S2Sn in No. 163
functional: hybrid DFT (HSE06)
calculated smallest direct gap: 2.38 eV
expt.: S2Sn (CdI2 type (C6), P-3m1): smallest direct gap = 2.88 eV (direct transition, optical absorption)

Fe8Ge12O48Sm9 in No. 1
functional: r2SCAN+U
remark: 4f levels left out
calculated smallest direct gap: 0.68 eV

AcBrO in No. 129
functional: r2SCAN+rVV10
calculated smallest direct gap: 4.58 eV

Ga2SSe in No. 186
functional: hybrid DFT (HSE06)
calculated smallest direct gap: 2.25 eV
calculated energy gap including spin-orbit interaction: 2.09 eV